DFT results

- wurtzite AlN with 4.17% Li and 4.17% Ta on the cation sublattice, single-domain, fully relaxed Al₄₄Li₂Ta₂N₄₈ supercell, one special quasi-random structure: DFT (PBEsol) (remark: not checked against measurements) e33 piezoelectric coefficient 1.86 C/m², e31 piezoelectric coefficient -0.65 C/m², e15 piezoelectric coefficient -0.32 C/m², e31,f -1.33 C/m²
- wurtzite Al0.67Sc0.33N with Ge on 12.5% of the cation sites and compensating vacancies on 4.17% of the cation sites, stress-free, one quasi-random Al24Sc16Ge6N48 cell, single domain: DFT-LDA (remark: not checked against measurements) e33 piezoelectric coefficient 2.53 C/m², e31 piezoelectric coefficient -0.49 C/m², e15 piezoelectric coefficient -0.28 C/m², e31,f -2.01 C/m²
- polar orthorhombic (Pca21) HfO₂ with Ce on 12.5% of the cation sites, (001) film, +2% biaxial strain, Hf₂₈Ce₄O₆₄ SQS cell, single domain, axis 1 = long axis, axis 3 ∥ P (fluorite reference): DFT-LDA (remark: not checked against measurements) e33 piezoelectric coefficient -2.22 C/m², e31 piezoelectric coefficient -2.13 C/m², e32 piezoelectric coefficient -1.53 C/m², e15 piezoelectric coefficient -0.35 C/m², e24 piezoelectric coefficient 0.56 C/m²
- polar orthorhombic (Pca21) Hf₀.₅Zr₀.₅O₂ with Te on 3.12% of the cation sites, mechanically free, single Zr₁₆Hf₁₅TeO₆₄ SQS, monodomain, long axis as 1, polarization as 3, sign of P taken from the fluorite reference: DFT (PBEsol) (remark: not checked against measurements) e33 piezoelectric coefficient -1.29 C/m², e31 piezoelectric coefficient -1.56 C/m², e32 piezoelectric coefficient -1.50 C/m², e15 piezoelectric coefficient -0.27 C/m², e24 piezoelectric coefficient 0.69 C/m²
- o-Hf₀.₅Zr₀.₅O₂ (Pca2₁, polar) with 1.56% of O sites vacant and uncompensated, (111) film, 0% biaxial strain, Hf₁₆Zr₁₆O₆₃ SQS cell, single domain, axis 1 = long axis, axis 3 ∥ P (fluorite reference): DFT-LDA (remark: not checked against measurements) e33 piezoelectric coefficient -1.79 C/m², e31 piezoelectric coefficient -1.17 C/m², e32 piezoelectric coefficient -1.50 C/m², e15 piezoelectric coefficient -0.15 C/m², e24 piezoelectric coefficient 0.74 C/m²
- wurtzite AlN containing 83.3 at.% gallium relative to total cations, single-domain, fully relaxed Ga₄₀Al₈N₄₈ supercell, one special quasi-random structure: r²SCAN+rVV10 (remark: not checked against measurements) e33 piezoelectric coefficient 0.87 C/m², e31 piezoelectric coefficient -0.47 C/m², e15 piezoelectric coefficient -0.32 C/m², e31,f -0.68 C/m²
- wurtzite AlN containing 41.7 at.% scandium relative to total cations, (0001) film, biaxial strain ε = +1%, one Al₂₈Sc₂₀N₄₈ quasirandom cell, no domain walls: r²SCAN+rVV10 (remark: not checked against measurements; functionals disagree widely) e33 piezoelectric coefficient 3.39 C/m²
- wurtzite GaN with Dy on 4.17% of the cation sites, stress-free, one quasi-random Ga46Dy2N48 cell, single domain: r²SCAN+rVV10 (remark: not checked against measurements) e33 piezoelectric coefficient 0.88 C/m², e31 piezoelectric coefficient -0.46 C/m², e15 piezoelectric coefficient -0.32 C/m², e31,f -0.71 C/m²
- polar orthorhombic (Pca21) HfO₂ with Te on 6.25% of the cation sites, mechanically free, single Hf₃₀Te₂O₆₄ SQS, monodomain, long axis as 1, polarization as 3, sign of P taken from the fluorite reference: r2SCAN meta-GGA (remark: not checked against measurements) e33 piezoelectric coefficient -0.94 C/m², e31 piezoelectric coefficient -1.84 C/m², e32 piezoelectric coefficient -1.23 C/m², e15 piezoelectric coefficient -0.31 C/m², e24 piezoelectric coefficient 0.61 C/m²
- Ca/Ta co-substituted Pca2₁ ZrO₂ (Ca on 3.12% of cation sites, Ta on 6.25% of cation sites), mechanically free, single Zr₂₉Ta₂CaO₆₄ SQS, monodomain, long axis as 1, polarization as 3, sign of P taken from the fluorite reference: HSE06 hybrid DFT (remark: not checked against measurements) e33 piezoelectric coefficient -1.38 C/m², e31 piezoelectric coefficient -2.15 C/m², e32 piezoelectric coefficient -1.77 C/m², e15 piezoelectric coefficient -0.32 C/m², e24 piezoelectric coefficient 0.67 C/m²
- polar Pca2₁ HfO₂ containing Pr on 12.5% of cation sites together with compensating O-site vacancies on 3.12% of O sites, mechanically free, single Hf₂₈Pr₄O₆₂ SQS, monodomain, long axis as 1, polarization as 3, sign of P taken from the fluorite reference: HSE06 hybrid DFT (remark: not checked against measurements; the polar phase is strongly distorted) e33 piezoelectric coefficient -0.56 C/m², e31 piezoelectric coefficient -0.71 C/m², e32 piezoelectric coefficient -0.70 C/m², e15 piezoelectric coefficient 0.07 C/m², e24 piezoelectric coefficient 0.58 C/m²
- wurtzite AlN with 12.5% Mg and 12.5% Sn on the cation sublattice, single-domain, fully relaxed Al₃₆Mg₆Sn₆N₄₈ supercell, one special quasi-random structure: HSE06 hybrid DFT (remark: not checked against measurements) e33 piezoelectric coefficient 1.61 C/m², e31 piezoelectric coefficient -0.64 C/m², e15 piezoelectric coefficient -0.35 C/m², e31,f -1.17 C/m²